Calculated properties

Task: estimate the rMS-RPBEl result for the (010) surface of CaRh2B2 (space group Fddd) (9.2 Å film) (remark: doubtful: it includes the strain energy of another functional's geometry).
Answer: surface energy 1.74 J/m²

Q: What does DFT (r2SCAN) give for the FeCr2Se4(010) surface (space group C2/m, monoclinic) (5.4 Å thick film)?
A: The surface energy is 0.95 J/m².

Q: What does SG4 give for the CaLa3Pt2(110) surface (space group Pmc2_1, orthorhombic) (4.3 Å thick film) (remark: doubtful: it includes the strain energy of another functional's geometry)?
A: The surface energy is 0.80 J/m².

Q: What does hybrid DFT (HSE06) give for the HfZr2(10-11) surface (space group P6/mmm, hexagonal) (10.0 Å thick film) (remark: doubtful: it includes the strain energy of another functional's geometry)?
A: The surface energy is 2.00 J/m².

Q: What does r2SCAN+D3(BJ) give for the Ba2CaUO6(010) surface (space group P2_1/c, monoclinic) (6.1 Å thick film)?
A: The surface energy is 1.30 J/m².

Task: estimate the DFT (PBEsol) result for the Pt2Te(0001) surface (space group P6_3/mmc, hexagonal) (13.0 Å thick film).
Answer: surface energy 2.10 J/m²

Task: estimate the r2SCAN+rVV10 result for the Ni2CuAl(100) surface (space group I4/mmm, tetragonal) (3.7 Å thick film).
Answer: surface energy 2.46 J/m²

Q: What does optB86b-vdW give for the Ir3Ge(101) surface (space group I4/mcm, tetragonal) (8.8 Å thick film) (remark: doubtful: it includes the strain energy of another functional's geometry)?
A: The surface energy is 2.27 J/m².

Q: What does r2SCAN+D3(BJ)-ATM give for the Au3In3Sb(10-11) surface (space group R-3, rhombohedral) (13.2 Å thick film) (remark: doubtful: it includes the strain energy of another functional's geometry)?
A: The surface energy is 0.65 J/m².

Task: estimate the MACE-MPA-0 (machine-learned potential) result for the (11-20) surface of Cd2Hg2SSe3 (space group P3m1) (4.3 Å film).
Answer: surface energy 0.13 J/m²

Task: estimate the MACE-MPA-0 (machine-learned potential) result for the CsRb2MgBr5(100) surface (space group Immm, orthorhombic) (10.5 Å thick film).
Answer: surface energy 0.15 J/m²

Task: estimate the DFT (PBEsol) result for the (11-20) surface of Ba2PdAu6Si (space group R-3m) (9.9 Å film).
Answer: surface energy 0.73 J/m²

Q: What does hybrid DFT (HSE06) give for the MgY3Pd2CuAl2(010) surface (space group Amm2, orthorhombic) (12.3 Å thick film) (remark: doubtful: it includes the strain energy of another functional's geometry)?
A: The surface energy is 1.45 J/m².

Task: estimate the MACE-MPA-0 (machine-learned potential) result for the VAl5(10-10) surface (space group P6_322, hexagonal) (4.2 Å thick film).
Answer: surface energy 1.52 J/m²

Task: estimate the vdW-DF3-opt2 result for the (100) surface of CaAu2Zn5 (space group Immm) (9.5 Å film) (remark: doubtful: it includes the strain energy of another functional's geometry).
Answer: surface energy 0.99 J/m²

Q: What does r2SCAN+rVV10 give for the YPtNi(10-10) surface (space group P-62m, hexagonal) (17.6 Å thick film) (remark: doubtful: it includes the strain energy of another functional's geometry)?
A: The surface energy is 1.95 J/m².

Task: estimate the hybrid DFT (HSE06) result for the Ti2AgAl3(010) surface (space group Cmmm, orthorhombic) (6.2 Å thick film) (remark: doubtful: it includes the strain energy of another functional's geometry).
Answer: surface energy 2.07 J/m²

Q: What does DFT (r2SCAN) give for the RuSbAs(001) surface (space group P2_1/c, monoclinic) (11.4 Å thick film)?
A: The surface energy is 1.83 J/m².

Q: What does PET-OMat-S (machine-learned potential) give for the TaRh8(100) surface (space group I4/mmm, tetragonal) (8.1 Å thick film)?
A: The surface energy is 2.36 J/m².

Task: estimate the DFT (r2SCAN) result for the NbMnAs(10-10) surface (space group P-62m, hexagonal) (5.6 Å thick film) (remark: not the ground state).
Answer: surface energy 1.51 J/m²

Q: What does DFT (r2SCAN) give for the Mg2BN2Br(001) surface (space group C2/c, monoclinic) (12.2 Å thick film)?
A: The surface energy is 0.58 J/m².

Q: What does DFT-LDA give for the La2OSe2(100) surface (space group Cmc2_1, orthorhombic) (8.3 Å thick film) (remark: doubtful: it includes the strain energy of another functional's geometry)?
A: The surface energy is 0.99 J/m².

Task: estimate the PET-OMat-S (machine-learned potential) result for the Ca3Pd2Au(010) surface (space group Cmmm, orthorhombic) (22.2 Å thick film).
Answer: surface energy 0.64 J/m²

Q: What does DFT (PBEsol) give for the CoCuAl2(110) surface (space group Fm-3m, cubic) (10.2 Å thick film)?
A: The surface energy is 1.65 J/m².

Task: estimate the DFT-LDA result for the CaAs2(001) surface (space group Pnma, orthorhombic) (10.4 Å thick film) (remark: doubtful: it includes the strain energy of another functional's geometry).
Answer: surface energy 0.82 J/m²

Q: What does SevenNet-0 (machine-learned potential) give for the ordered Nb2W0.5Mo2.5(110) surface (space group P4/mmm, tetragonal) (6.8 Å thick film)?
A: The surface energy is 2.63 J/m².

Task: estimate the HISS+SOC result for the (110) surface of ScPtPdIn (space group F-43m) (6.9 Å film) (remark: doubtful: it includes the strain energy of another functional's geometry).
Answer: surface energy 1.31 J/m²

Q: What does hybrid DFT (HSE06) give for the (001) surface of CeO (space group Fm-3m) (12.3 Å film) (remark: doubtful: it includes the strain energy of another functional's geometry)?
A: The surface energy is 1.15 J/m².

Task: estimate the r2SCAN+SOC result for the (100) surface of ZrNb2C2 (space group Immm) (6.4 Å film).
Answer: surface energy 3.23 J/m²

Task: estimate the DFT (PBEsol) result for the (110) surface of rutile (titanium dioxide) (13.0 Å thick film).
Answer: surface energy 0.53 J/m²
In experiments on TiO2 (rutile, P42/mnm), the mean surface energy is 2.2 J/m² (anhydrous surface).

Q: What does SCAN+rVV10 give for the BaSiTe3(100) surface (space group P-1, triclinic) (5.6 Å thick film) (remark: doubtful: it includes the strain energy of another functional's geometry)?
A: The surface energy is 0.19 J/m².

Q: What does hybrid DFT (HSE06) give for the La3IrNi2Zn3(10-10) surface (space group P-62m, hexagonal) (12.3 Å thick film) (remark: doubtful: it includes the strain energy of another functional's geometry)?
A: The surface energy is 1.06 J/m².